Simulation summary

transition-state theory on rev-vdW-DF2//r²SCAN+rVV10 gives the reaction [C4H9S]* + MoOCl4 → Cl* + [C4H9S]MoOCl3* at a full inhibitor layer of butanethiol (bound by BuSH → C4H9S* + ½ H2; 6.1 per nm²) on bare (110) face of tungsten (1.48 nm² cell, gas at 10 Pa) (remark: not checked against measurements; each molecule is taken to wait as the bound ion; from a constrained structure, not a true saddle; the adsorbed precursor is ionized, so this holds only at about one per cell; the product can fall back, so it assumes a further step that takes 1 s; the top may be a constrained point on the way into the layer; with estimated vibrations) a log10 of the net rate per site in s⁻¹ at 250 °C, for this reaction in the absence of competing ones of -19.0, a log10 of the net rate per site in s⁻¹ at 400 °C, for this reaction in the absence of competing ones of -14.3 and a log10 of the net rate per site in s⁻¹ at 550 °C, for this reaction in the absence of competing ones of -13.9. transition-state theory on rev-vdW-DF2//r²SCAN+rVV10 predicts that (cyclopentadienyl)tris(dimethylamido)hafnium adsorbed on a full inhibitor layer of octylphosphonic acid (bound by OctPO3H2 + NH2* → PC8H18O3* + NH3; 4.3 per nm²) on a-Si3N4 with 4.3 NH2/nm² and 4.3 NH/nm² (1.16 nm² cell, gas at 10 Pa) (remark: not checked against measurements; one patch of a glass that a learned potential made; the slab has a lower form; with estimated vibrations) has a base-10 logarithm of the equilibrium fractional coverage of the intact adsorbate at 250 °C, without reactions of -10.8. transition-state theory on r²SCAN+rVV10 gives the reaction O-H* + ZnEt2 → O-ZnEt* + C2H6 (ZnEt2 = diethylzinc) on a-HfO2 (6.7 OH/nm²) (1.19 nm² cell, gas at 10 Pa) (remark: this method missed its lab check on sticking probabilities; one patch of a glass that a learned potential made) an Arrhenius activation energy E_a with the adsorbed state as initial state, T = 250 °C of 0.51 eV, a log10 A (s⁻¹), reaction from the adsorbed state, 250 °C of 12.0, a log10 of the surface reaction rate constant relative to the adsorbed state, k in s⁻¹, T = 250 °C of 7.0, a log10 of the rate constant of the reverse reaction in s⁻¹ at 250 °C of -3.5 and a log10 of the reactive sticking probability at 250 °C of -0.8. transition-state theory on rev-vdW-DF2//r²SCAN+rVV10 gives the reaction Hf(NMe2)4 → C8H23HfN4* + H* (by C-H scission; Hf(NMe2)4 = tetrakis(dimethylamido)hafnium) at a full inhibitor layer of butanoic acid (bound by nPrCOOH → C4H7O2* + ½ H2; 6.1 per nm²), less one molecule per cell, on bare Cu(111) (1.48 nm² cell, gas at 10 Pa) (remark: not checked against measurements; an unconfirmed saddle; the inhibitors move aside, over an unknown barrier; with estimated vibrations) an Arrhenius activation energy E_a with the adsorbed state as initial state, T = 250 °C of 2.53 eV, a log10 of the surface reaction rate constant relative to the adsorbed state, k in s⁻¹, T = 250 °C of -14.4 and a log10 of the reactive sticking probability at 250 °C of -29.7. transition-state theory on rev-vdW-DF2//r²SCAN+rVV10 predicts that the reaction Ru(tmm)(CO)3 → Ru(tmm)(CO)2* + CO* (Ru(tmm)(CO)3 = tricarbonyl(trimethylenemethane)ruthenium) at a full inhibitor layer of 1-octanethiol (bound by OctSH → C8H17S* + ½ H2; 5.6 per nm²) on clean TiN(100) (1.78 nm² cell, gas at 10 Pa) (remark: not checked against measurements; from a constrained structure, not a true saddle; the final products' energy is unknown; with estimated vibrations) has a log10 of the net rate per site in s⁻¹ at 150 °C, for this reaction in the absence of competing ones of -82.0, a log10 of the net rate per site in s⁻¹ at 250 °C, for this reaction in the absence of competing ones of -66.8 and a log10 of the net rate per site in s⁻¹ at 350 °C, for this reaction in the absence of competing ones of -56.4. HSE06-D3(BJ)//r²SCAN+rVV10 gives tricarbonyl(trimethylenemethane)ruthenium adsorbed on hydroxylated (0001) surface of wurtzite ZnO with 5.6 bridging OH groups per nm² (1.08 nm² cell) (remark: not checked against measurements; a lower, reacted state exists; includes a rearrangement of the surface; the polar slab has an unscreened field) a molecular adsorption energy (negative if bound) of -0.70 eV. transition-state theory on r²SCAN+rVV10 gives the reaction Si-H* + Hf(OiPr)4 → Si-Hf(OiPr)3* + iPrOH (Hf(OiPr)4 = tetraisopropoxohafnium) on Si(100)-(2×1), with one H on each dimer atom (2.36 nm² cell, gas at 10 Pa) (remark: this method missed its lab check on sticking probabilities; with estimated vibrations) a log10 of the net rate per site in s⁻¹ at 150 °C, for this reaction in the absence of competing ones of -8.6, a log10 of the net rate per site in s⁻¹ at 250 °C, for this reaction in the absence of competing ones of -7.4, a log10 of the net rate per site in s⁻¹ at 350 °C, for this reaction in the absence of competing ones of -6.6 and a log10 of the net rate per site in s⁻¹ at 450 °C, for this reaction in the absence of competing ones of -6.0. transition-state theory on r²SCAN+rVV10 gives the reaction Hf(NEtMe)4 → C12H31HfN4* + H* (by C-H scission; Hf(NEtMe)4 = tetrakis(ethylmethylamido)hafnium) on NiSi(010) (bare, space group Pnma, shortest axis b) (2.26 nm² cell, gas at 10 Pa) (remark: this method missed its lab check on sticking probabilities; assumes that the H is carried off; the slab has a lower form; with estimated vibrations) a log10 of the net rate per site in s⁻¹ at 150 °C, for this reaction in the absence of competing ones of 0.8, a log10 of the net rate per site in s⁻¹ at 250 °C, for this reaction in the absence of competing ones of 3.1, a log10 of the net rate per site in s⁻¹ at 350 °C, for this reaction in the absence of competing ones of 3.9 and a log10 of the net rate per site in s⁻¹ at 450 °C, for this reaction in the absence of competing ones of 4.0. rev-vdW-DF2//r²SCAN+rVV10 predicts that the reaction [C6H6N]* + MoO2Cl2 → Cl* + [C6H6N]MoO2Cl at a full inhibitor layer of aniline (bound by aniline + OH* → C6H6N* + H2O; 3.6 per nm²), less one molecule per cell, on OH-covered wurtzite CoO(0001) (5.7 bridging OH/nm²) as a model for the native oxide on Co (1.40 nm² cell) (remark: not checked against measurements; this method nearly closes the oxide's gap) has a reaction energy with the products still adsorbed, referenced to the separated reactants of -1.65 eV. transition-state theory on ωB97M-V//r²SCAN+rVV10 predicts that trimethylindium adsorbed on a full inhibitor layer of (dimethylamino)trimethylsilane (bound by SiMe3(NMe2) + H* → SiC3H9* + C2H7N; 2.7 per nm²) on a-Al2O3 (7.2 OH/nm²) (1.11 nm² cell) (remark: not checked against measurements; one patch of a glass that a learned potential made; the slab has a lower form; with estimated vibrations) has an Arrhenius activation energy for molecular desorption (250 °C) of 0.60 eV, a log10 of the molecular desorption rate constant in s⁻¹ at 150 °C of 9.2, a log10 of the molecular desorption rate constant in s⁻¹ at 250 °C of 10.6 and a log10 of the molecular desorption rate constant in s⁻¹ at 350 °C of 11.5. transition-state theory on HSE06-D3(BJ)//r²SCAN+rVV10 predicts that HfCl4 adsorbed on a full inhibitor layer of trimethoxy(propyl)silane (bound by Si(nPr)(OMe)3 + H* → SiC5H13O2* + CH4O; 2.0 per nm²), less one molecule per cell, on a-WO3 with 4.1 OH/nm² (W native oxide model) (1.46 nm² cell) (remark: not checked against measurements; one patch of a glass that a learned potential made; with estimated vibrations) has an Arrhenius activation energy for molecular desorption (250 °C) of 1.63 eV, a log10 of the molecular desorption rate constant in s⁻¹ at 150 °C of -1.6, a log10 of the molecular desorption rate constant in s⁻¹ at 250 °C of 2.2 and a log10 of the molecular desorption rate constant in s⁻¹ at 350 °C of 4.7. r²SCAN+rVV10 gives the reaction Ru(tmm)(CO)3 → RuC6H6O2* + CO* (Ru(tmm)(CO)3 = tricarbonyl(trimethylenemethane)ruthenium) at a full inhibitor layer of butanethiol (bound by BuSH → C4H9S* + ½ H2; 5.0 per nm²) on Mo(110)-(2×1)-O (0.5 ML, threefold hollow sites) (1.82 nm² cell) (remark: not checked against measurements; a structure isn't fully relaxed; from a constrained structure, not a true saddle) an E_TS − E(separated reactants) of 3.19 eV, a transition-state energy relative to the adsorbed state of 3.75 eV and a ΔE_TS, inhibited minus uninhibited surface, each at its best site of 3.65 eV. r²SCAN+rVV10 predicts that bis(cyclopentadienyl)ruthenium adsorbed on α-cristobalite SiO2(101) with a surface Si-H density of 4.9 nm⁻² (1.63 nm² cell) has a μ_cell(after adsorption) − μ_cell(before adsorption), positive for the positive end outward of 0.05 e Å, a zero-point vibrational energy correction to E_ads of 0.03 eV and a harmonic adsorption entropy at 250 °C and 1 bar of -159 J/(mol K). transition-state theory on optB88-vdW//r²SCAN+rVV10 gives the reaction [C4H7O]* + HfCp2Me2 → Me* + [C4H7O]Hf(C5H5)2Me* (HfCp2Me2 = bis(cyclopentadienyl)dimethylhafnium) at a full inhibitor layer of butanal (bound by butanal → C4H7O* + ½ H2; 3.8 per nm²), less one molecule per cell, on bare (0001) face of ruthenium (1.57 nm² cell, gas at 10 Pa) (remark: not checked against measurements; from a constrained structure, not a true saddle; with estimated vibrations) a log10 of the surface reaction rate constant relative to the adsorbed state, k in s⁻¹, T = 250 °C of 10.9. r²SCAN+rVV10 predicts that the reaction C4H9S* → C4H8 + S* + H* at a full inhibitor layer of butanethiol (bound by BuSH + OH* → C4H9S* + H2O; 3.8 per nm²) on amorphous RuO2 film on Ru(0001) bearing 3.8 OH/nm² (model of the native oxide on Ru) (1.57 nm² cell) (remark: this method missed its lab check on layers' densities and losses; one patch of a glass that a learned potential made) has an energy of reaction to the adsorbed products of 0.99 eV, an E_rxn, separated final state of 1.65 eV and an energy of desorption of the volatile product of 0.66 eV. transition-state theory on r²SCAN+rVV10 gives the reaction Ru(EtCp)2 → C14H17Ru* + H* (by C-H scission; Ru(EtCp)2 = bis(ethylcyclopentadienyl)ruthenium) at a full inhibitor layer of butylphosphonic acid (bound by BuPO3H2 + OH* → PC4H10O3* + H2O; 3.4 per nm²) on amorphous MoO3, OH coverage 4.1 nm⁻² (native MoOx model) (1.46 nm² cell, gas at 10 Pa) (remark: not checked against measurements; a structure isn't fully relaxed; from a constrained structure, not a true saddle; one patch of a glass that a learned potential made; with estimated vibrations) an Arrhenius activation energy E_a with the adsorbed state as initial state, T = 250 °C of 2.28 eV, a log10 of the surface reaction rate constant relative to the adsorbed state, k in s⁻¹, T = 250 °C of -8.4, a log10 of the rate constant of the reverse reaction in s⁻¹ at 250 °C of -0.9 and a log10(r_fwd / s⁻¹) per site at 250 °C, reverse reaction neglected of -17.3.